Simulation summary

crystal; theory; remark; result
calcium monosilicide on top of zinc oxide (10-10); r²SCAN; -; interfacial energy per unit area (γ_int) -2.26 J m-2
platinum on top of zinc telluride (001); r²SCAN; -; interfacial energy per unit area (γ_int) 0.29 J m-2
amorphous Si1O0.8N0.8 on 4H-SiC; r2SCAN with hybrid band edges; a learned potential made the glass; hole injection barrier 0.931 eV
Hf5Ga3 on top of Ga2AsP(001); r2SCAN with HSE06 band edges; this method failed its lab check; "barrier height ΦBn 0.99 eV; barrier height ΦBp 0.81 eV"
tetragonal iron platinum (100) grown on tetragonal ditungsten boride (101); r2SCAN+rVV10; -; "ideal work of separation 5.74 J m-2; shortest interatomic distance across the interface 2.14 Å; interfacial contact potential 0.29 eV"
PtTeSe/gallium selenide bilayer; r2SCAN+rVV10 with HSE06 band edges; this method failed a lab check: barrier for holes; valence band offset of GaSe with respect to PtTeSe -0.740 eV
tetragonal dimolybdenum boride (001) grown on silica(001) [I-42d]; r2SCAN+rVV10; -; "shortest interatomic distance across the interface 2.06 Å; dipole potential step across the interface -1.80 eV"
amorphous Ta0.6Ga0.4O2.1 in contact with silicon; r2SCAN with hybrid band edges; "a learned potential made the glass; this method failed its lab check"; "electron injection barrier 0.589 eV; hole injection barrier 4.351 eV"
orthorhombic dicalcium germanide (100) covered by cubic Ni3Ge(111); r2SCAN+rVV10 with HSE06 band edges; this method failed a lab check: a barrier's change between two metals on one substrate; "barrier height ΦBn 0.49 eV; barrier height ΦBp 0.21 eV"
amorphous Hf0.8Ti0.2O1.22N0.52 on 4H-SiC; dielectric-dependent PBE0; a learned potential made the glass; calculated band gap of the dielectric 3.993 eV
film of cubic rubidium auride (110) on rhombohedral molybdenum disulfide (0001); r2SCAN+rVV10 with HSE06 band edges; -; "valence band offset of RbAu with respect to MoS2 1.47 eV; conduction band offset of RbAu with respect to MoS2 0.24 eV"
Ta2AlC on top of zinc oxide (0001); r2SCAN with HSE06 band edges; this method failed its lab check; "barrier height ΦBn -0.67 eV; barrier height ΦBp 3.17 eV"
cubic hafnium oxide (110) (distorted by relaxation) grown on cubic nickel monoaluminide (110); r2SCAN+rVV10; this method missed its lab check; out-of-plane ε∞ of the film 4.76
Zr5Si3 on GaAs(001); r2SCAN with HSE06 band edges; "this method failed a lab check: a barrier's change between two contacts on one III–V crystal; this method failed a lab check: a barrier's change between two nitrides or other such compounds on Si or Ge"; "barrier height ΦBn 0.49 eV; barrier height ΦBp 0.73 eV"
titanium digermanide on top of AlGaSb2(110); r2SCAN with HSE06 band edges; "this method failed a lab check: a barrier's change between two contacts on one III–V crystal; this method failed a lab check: a barrier's change between two nitrides or other such compounds on Si or Ge"; "barrier height ΦBn 0.41 eV; barrier height ΦBp 0.43 eV"
ML titanium trisulfide supported on ruthenium(0001); r2SCAN+rVV10 with HSE06 band edges; "the sheet didn't stay whole; this method failed a lab check: a barrier's change between two contacts, against spectra"; "barrier height ΦBn 0.13 eV; barrier height ΦBp 0.985 eV"
orthorhombic antimony selenide (101) grown on rhombohedral cesium dichloroiodide (11-20); r2SCAN+rVV10; -; "ideal work of separation 0.19 J m-2; shortest interatomic distance across the interface 3.44 Å; dipole potential step across the interface 0.16 eV"
tetragonal bismuth oxychloride (001) grown on tetragonal molybdenum dioxide (100); r2SCAN+rVV10; "an idealized interface; this method failed its lab check"; "clamped-ion inverse interface capacitance 12.4 m²/F; clamped-ion equivalent oxide thickness change ΔEOT 4.3 Å"
Lu3Si5 on top of silicon(100), with Sr segregated at the interface; r²SCAN; -; interfacial energy per unit area (γ_int) 0.69 J m-2
film of rhombohedral Bi2Te2Se(0001) on trigonal lanthanum oxide (0001); r2SCAN+rVV10 with HSE06 band edges; -; valence band offset of Bi2Te2Se with respect to La2O3 0.95 eV
Pnma IrGe(001) on Pna21 CdP2(100); r2SCAN+rVV10; this method failed a lab check: work of separation; ideal work of separation 1.49 J m-2
Cu(111) on Y2Si2O7(111) (thortveitite structure); r2SCAN+rVV10 with HSE06 band edges; -; barrier height ΦBn 2.68 eV
rhodium silicide on top of germanium(100); r2SCAN with HSE06 band edges; -; "barrier height ΦBn 0.64 eV; barrier height ΦBp 0.02 eV"
bcc molybdenum(110) grown on hexagonal rhenium(10-10); r2SCAN+rVV10; -; "ideal work of separation 5.66 J m-2; shortest interatomic distance across the interface 2.45 Å; interfacial contact potential -0.09 eV"